Calculations on an O atom (bonded to 3 In and 1 Zn; 2.84 Å from the defect) at an O vacancy holding two H (charge +2; as one H on metal and a hydroxyl; the missing O was bonded to 4 In; nearest metals In at 2.1 Å, In at 2.2 Å, In at 2.7 Å, In at 3.1 Å and In at 3.5 Å) in amorphous In-Zn-O with In:Zn = 2:1 with r2SCAN meta-GGA (remark: such values missed their lab check; a learned potential made the glass; the sign means little, as η is near 1) yield a ¹⁷O quadrupole coupling constant (C_Q) of -3.37 MHz and an asymmetry η$_{Q}$ of the quadrupole coupling tensor of 1.
Calculations on a free-standing (101) slab of polar orthorhombic (Pca21) HfO$_{2}$ with 8 cation layers (polar axis c, with 1 × (O replaced by 2 F) on each face per 36 Å² cell) with r2SCAN+rVV10 (remark: not checked against measurements; it may have no barrier to the lower form; only metastable) yield a cation interlayer distance d_1,2, counted from the positive polar face of 1.522 angstrom, a cation interlayer distance d_2,3, counted from the positive polar face of 1.919 angstrom, a cation interlayer distance d_3,4, counted from the positive polar face of 1.803 angstrom, a cation interlayer distance d_4,5, counted from the positive polar face of 1.858 angstrom, a cation interlayer distance d_5,6, counted from the positive polar face of 1.828 angstrom and a cation interlayer distance d_6,7, counted from the positive polar face of 1.924 angstrom.
Calculations on the reaction RuH2(PF3)4(g) + Al(CH3)3(g) → RuAl(s) + 4 PF3(g) + 1/2 C2H6(g) + 2 CH4(g) with ωB97M(2) with measured sublimation enthalpies and rev-vdW-DF2's formation energy of the solid (remark: the same calculation in ωB97M-V missed its lab check) yield a heat of reaction at 298 K (ΔH) of -0.07 eV.
With r2SCAN+rVV10 on rescaled rev-vdW-DF2 geometries, we obtain for Si in place of one Ti atom 1.1 Å below the Si/Ti-terminated Ti5Si3(0001) surface (remark: the same calculation in rev-vdW-DF2 missed its lab check on pure metals; the slab may have a lower magnetic state) a substitution energy of Si for Ti relative to bulk Si and bulk Ti of 1.95 eV and an impurity segregation energy, E(this site) − E(same site type 3.8 Å deep) of 0.13 eV.
With r2SCAN+rVV10, we obtain for an Cu self-adatom at a close-packed step on Cu(100), Mg impurities filling alternate edge positions (remark: this method missed its lab check on metal adatoms; the added element's arrangement is assumed; one such structure, met by chance) an E$_{ads}$ (free-atom reference) after it has entered or rearranged the surface of -4.153 eV.
Calculations on bismuth-doped germanium (Fd-3m) with a substitutional dopant concentration of 8.1×10²⁰ cm⁻³ (1.85 at.%) (periodic array of neutral dopants, at the undoped r2SCAN lattice, no spin-orbit coupling, conduction band edge taken at L) with TASK on r2SCAN geometries (remark: not checked against measurements) yield a band velocity at E$_{F}$ normalised to the undoped value after correction for band folding by the dopant array of 0.97, a Bloch spectral weight of the unfolded band at the Fermi level E$_{F}$ of 85 %, a Bi contribution to the band at the Fermi level of 7.3 % and a band weight on replaced host atom (undoped, at FS) of 1.9 %.
Calculations on the Zn–Ge complex (Zn$_{\mathrm{Si}}$–Ge$_{\mathrm{Si}}$) in diamond cubic silicon (Fd-3m) (charge +1, spin 3/2, about C3v symmetry, nucleus: Si with 4 Si at 2.36 Å, 5.95 Å from the atom with the most spin, mean of 6 alike) with r2SCAN on HSE06 geometries (remark: the ground state is unsure; probably depends on the cell's size; sensitive to the k-mesh; the isotropic part lacks core polarization) yield an isotropic hyperfine interaction with the ²⁹Si nucleus of -3.70 MHz and an axial spin-dipolar term b of the ²⁹Si A-tensor (A∥ = a$_{iso}$ + 2b) of -1.42 MHz.
Calculations on OSiO(a) → SiO(a) + O(a) on the Mo(110) facet with harmonic transition-state theory on RPBE//rev-vdW-DF2 yield a log₁₀ of the forward rate constant k$_{f}$ (s⁻¹) at 200 °C of 11.8, a log₁₀ of the forward rate constant k$_{f}$ (s⁻¹) at 300 °C of 12.0, a log₁₀ of the forward rate constant k$_{f}$ (s⁻¹) at 400 °C of 12.1 and a log10 of the site-normalized backward rate constant in s⁻¹ at unit coverages, 300 °C of 5.6.
Calculations on the gas-phase oxidative addition of NH$_{3}$ to Pt(CH$_{3}$)$_{2}$ to form PtH(CH$_{3}$)$_{2}$(NH$_{2}$) with r2SCAN-D4//ωB97X-D3(BJ) (remark: the same calculation in ωB97M-V missed its lab check on transition metals' reaction enthalpies; a species has a lower, rearranged form) yield a ΔH of reaction at 298 K of 0.1 kJ mol⁻¹.
With optB88-vdW//rev-vdW-DF2, we obtain for the reaction Rh(acac)(cod)(g) + 53/2 O3(g) → Rh(s) + 13 CO2(g) + 7 H2(g) + 53/2 O2(g) + 5/2 H2O(g) (acac: acetylacetonate, cod: 1,5-cyclooctadiene) (remark: this method missed its lab check, putting depositions too far uphill) a reaction energy (electronic) of -88.34 eV, a Gibbs free energy of reaction at 200 °C and 1 bar partial pressure of each gas of -103.55 eV, a Gibbs free energy of reaction at 300 °C and 1 bar partial pressure of each gas of -106.53 eV and a Gibbs free energy of reaction at 400 °C and 1 bar partial pressure of each gas of -109.48 eV.
Calculations on the O–P complex (O$_{\mathrm{i}}$–P$_{\mathrm{Si}}$) in 4H-silicon carbide (4H polytype, charge +1, on the Si site with 4 C at 1.88 to 1.89 Å and the C site with 4 Si at 1.88 to 1.90 Å) with r2SCAN meta-GGA yield a net Bader charge of one carbon atom located 2.8 Å from the center of the defect, for the lower-valued of 2 kinds of site there of -2.75 e, a Bader charge on a single C atom at 2.8 Å from the defect centre, the higher of 2 distinct values there of -2.52 e, a Q_Si (Bader, single atom at r = 2.9 Å from the defect centre) of 2.72 e, a Q_C (Bader, single atom at r = 3.0 Å from the defect centre) of -2.70 e, a Q_Si (Bader, single atom at r = 3.2 Å from the defect centre) of 2.72 e and a Q_C (Bader, single atom at r = 3.5 Å from the defect centre) of -2.71 e.
With ωB97M-V//r2SCAN+rVV10, we obtain for Si(OEt)4 adsorbed on a free monolayer of h-BN (coverage 0.74 per nm², intact) (remark: not checked against measurements) an adsorption energy (negative if bound) of -0.85 eV.
Calculations on a C atom (in C12H33N4Ti; bonded to 3 H and C; one of 4 alike) of reacted Ti(NEtMe)4 (turned into C12H33N4Ti (with H from the slab, on O)) on α-cristobalite SiO2(101) with 4.9 single silanols per nm² (coverage 0.61 per nm²) with r2SCAN+rVV10 (remark: other products may be lower) yield a length of the C–H bond of 1.09 angstrom, a C–C bond length of 1.53 angstrom and a height h above the top non-H atom of the adsorbate-free slab of 2.7 angstrom.
With rev-vdW-DF2, we obtain for the dissociation of adsorbed MoOCl$_{3}$ into adsorbed MoCl$_{3}$ and O on Mo/Si-terminated tetragonal MoSi$_{2}$(110) (remark: this method missed its lab check; no saddle, as the path falls straight to the products) a forward barrier on the proposed reaction coordinate, measured from the adsorbed reactant of 0.73 eV and a highest energy on the proposed pathway, relative to the vapour-phase reactant of -3.90 eV.
With one-shot HSE06 on r2SCAN+rVV10 orbitals and geometries, we obtain for a freestanding (11-20)-oriented film of wurtzite ZnO (P63mc, 10 cation layers thick) (with 1 NH3 taken up on each face per 29 Å² cell) (remark: not checked against measurements; sensitive to the arrangement of H; the k-mesh can miss a band edge) an average ionization potential of the two surfaces of 5.39 eV, an EA (average of both surfaces) of 2.56 eV and a theoretical band-gap energy (counting any surface states) of 2.8 eV.
Calculations on the gas-phase dissociative ionization e⁻ + AlMe3(OMe2) → AlMe2(OMe2) + CH3⁺ + 2 e⁻ with CCSD(T)//ωB97X-D3(BJ) (remark: not checked against measurements) yield a thermochemical reaction threshold ΔE(0 K) of 13.49 eV.
Calculations on interstitial C (C$_{\mathrm{i}}$) in ordered In$_{0.125}$Al$_{0.875}$N (Cm) (an ordered alloy) with G0W0 from r2SCAN + r2SCAN relaxation energies (remark: a lower state may be missing; the host's gap may be too narrow; not converged with the cell's size; not checked against measurements) yield a (+2/+1) charge transition level above the VBM of 2.16 eV and a (-1/-2) charge transition level above the VBM of 4.30 eV.
Calculations on a Ga atom (bonded to 3 Cl, and to O of the surface) of intact adsorbed GaCl3 on hydroxylated α-Al$_{2}$O$_{3}$(0001) (15.3 bridging OH/nm²) (coverage 0.73 per nm²) with r2SCAN+rVV10 yield a shortest Ga–Cl bond length of 2.17 angstrom, a largest bonded Ga–Cl distance of 2.19 angstrom, an adsorbate–surface Ga–O bond length of 1.91 angstrom and a height h above the top non-H atom of the adsorbate-free slab of 2.1 angstrom.
With PBEsol ΔSCF on r2SCAN geometries, we obtain for an Au-on-Hf substitution (Au$_{\mathrm{Hf}}$) in ordered Hf$_{0.5}$Zr$_{0.5}$O$_{2}$ (Pc) (polar orthorhombic phase, Hf and Zr in alternate (001) planes, charge +1, atom: O with 1 Hf at 2.02 Å and 2 Zr at 2.02 to 2.14 Å, 2.9 Å from the defect) (remark: such values missed their lab check) an O 1s XPS chemical shift vs. the equivalent site in the defect-free crystal of -0.44 eV and an O 1s binding energy minus its site-averaged value in the defect-free lattice of -0.21 eV.
Calculations on free-standing 2H-WTe$_{2}$ monolayer with N at the Te site with HSE06 hybrid DFT (remark: such sites, shapes and spins missed their lab check) yield an overall spin moment when the charge is +1 of 0.0 Bohr magnetons, a distance from N to the nearest W atom, charge state q = +1 of 1.98 angstrom, a net Bader charge of N in the +1 charge state of -1.33 e, an overall spin moment when the charge is 0 of 1 Bohr magnetons, a distance from N to the nearest W atom, charge state q = 0 of 1.99 angstrom and a net Bader charge of N in the 0 charge state of -1.33 e.
With harmonic transition-state theory on RPBE//rev-vdW-DF2, we obtain for the reaction Al(N(CH3)2)2* + Ta(CH3)3Cl2* → Al(N(CH3)2)2Cl* + Ta(CH3)3Cl* on Al-terminated Al3Ta(110) (remark: an adsorbed state has a lower form, perhaps behind a barrier; the program warned about an electronic state; a lower minimum lies just before the saddle) a log10(k$_{f}$/s⁻¹) at 200 °C, per site at unit coverages of 5.7, a log10(k$_{f}$/s⁻¹) at 300 °C, per site at unit coverages of 6.3 and a log10(k$_{f}$/s⁻¹) at 400 °C, per site at unit coverages of 6.7.
Calculations on pseudomorphic Ir/Pd(100) (2 monolayers) with r2SCAN+rVV10 (remark: the program warned about an electronic state; the slab's magnetism may be an artefact) yield a work function of 5.86 eV, a d$_{min}$(first layer–Pd_sub) of 2.75 angstrom, a Bader charge per atom in the first layer of 0.06 e, a layer-resolved Hirshfeld spin moment per atom of the top layer, absolute value of 0.14 Bohr magnetons and a surface-layer d-band centre with respect to the Fermi level of -2.22 eV.
Calculations on an O atom (bonded to 2 Ga and 1 Zn at 1.87 to 1.99 Å) in amorphous InGaZnO4 of low density (4.75 g/cm³) (defect-free, quenched sample 7) with LAK on r2SCAN geometries (remark: such values missed their lab check; a learned potential made the glass) yield a ¹⁷O quadrupole coupling constant (C_Q) of 4.42 MHz.
With HSE06 + Boltzmann transport with a constant mean free path, we obtain for B3 Cl1 La2 (P-6m2) (r2SCAN structure) (remark: the same calculation in r2SCAN missed its lab check; the mean Hall coefficient's sign depends on the scattering that is assumed) a Hall carrier concentration n$_{H}$ at 295 K (from the magnitude of the mean R$_{H}$) of 1.33 ×10²² cm⁻³ and a Hall mobility at 295 K normalized to a 1 nm mean free path of 1.00 cm²/Vs.